DFT results

Within HISS, MgAu<sub>2</sub>GeO<sub>4</sub> in I-4 (remark: doubtful) is found to have a computed direct band gap of 1.281 eV.

Ti2In2N in R-3m was studied in MACE-MPA-0 (machine-learned potential), where its volume per atom equals 17 Å3/atom.

NbTaMo<sub>4</sub> in P3m1 was studied in r2SCAN+SOC, where its computed E<sub>g</sub> equals 0.0 eV.

Within Tersoff (force field), GeSi<sub>7</sub> in Cm (-2.4% equibiaxial strain in (001)) (remark: without LO-TO splitting) is found to have a highest Γ-point phonon frequency of 554 cm^-1.

BaCaAs<sub>2</sub> in P-6m2 (-1% [1-100] uniaxial strain) was studied in PET-OMat-S+D3(BJ) (machine-learned potential) (remark: without LO-TO splitting), where its highest Γ-point phonon frequency equals 206 cm^-1.

Within DFT (PBEsol), Rb<sub>2</sub>Ca<sub>2</sub>AsSb in P4mm is found to have a volume per atom of 37 Å3/atom.

SnGe<sub>3</sub>S<sub>4</sub> in Pm (+2.4% equibiaxial strain in (001)) was studied in r2SCAN+rVV10 (remark: without LO-TO splitting), where its highest Γ-point phonon frequency equals 332 cm^-1.

CdZn<sub>5</sub>SSe<sub>5</sub> in Pm was studied in DFT-LDA, where its effective mass of electrons equals 0.08 m0.